Computed values

DFT (r2SCAN) gives the Mn2Sc2O7 (211) surface (Fd-3m) an E_surf of 2.00 J m-2. DFT (r2SCAN) predicts that the TiTaFe4Al2 (211) surface (P4/mmm) has an E_surf of 2.54 J m-2. DFT (r2SCAN) predicts that the (11-2) surface of Ba16TiOsW6O40 (P1) (remark: may be polar) has an E_surf of 0.59 J m-2. DFT-PBEsol gives the Sc7Pd39BeSn8Si (110) surface (Imm2) an E_surf of 1.48 J m-2. DFT (r2SCAN) gives the BaCu7HgIn7O16 (130) surface (C2/m) an E_surf of 0.72 J m-2. DFT (r2SCAN) predicts that the (001) surface of Cu3Mo2O9 (Pnma) has an E_surf of 0.38 J m-2. r2SCAN+rVV10 predicts that the Cs2CuVTe4 (013) surface (Fddd) has an E_surf of 0.25 J m-2. DFT (r2SCAN) gives the (010) surface of Co13Ni3 (Amm2) an E_surf of 2.27 J m-2.